Simulation summary

compound & case & method & remark & fixed-geometry +1 → 0 level above the valence-band edge of 4H-SiC [eV] & lattice relaxation energy following the vertical +1 → 0 transition [eV] & fixed-geometry 0 → +1 level above the valence-band edge of 4H-SiC [eV] & lattice relaxation energy following the vertical 0 → +1 transition [eV] & mass-weighted displacement ΔQ between charge states +1 and 0 [amu^½ Å] \\
\hline
V_Si near the SiO$_2$/4H-SiC(1$\bar{1}$00) interface & 4-fold C-coordinated site in 4H-SiC, 2.8 Å away from interface 1 & HSE & one site in one model; a metastable level; the defect moves or rebonds away from this site; this method missed its lab check & 2.61 & 0.55 & 1.50 & 0.56 & 1.8 \\